| crystal | symmetry | case | theory | result |
|---|---|---|---|---|
| Ta2Sr4O9 | P-3c1 | - | DFT (r2SCAN) | valence-band separation Ev1 − Ev2 0.00 eV |
| FeZnAgF6 | P-31c | - | r2SCAN+U | largest magnetic moment from the spin density integrated over an atomic sphere 4.08 μ_B |
| La2In3Sn3 | Pmmm | 119Sn Mössbauer spectrum | DFT (r2SCAN) | average isomer shift relative to CaSnO3 or SnO2 2.41 mm/s |
| OsScO4 | P2_1/c | - | DFT (r2SCAN) | calculated bandgap energy 0.9 eV |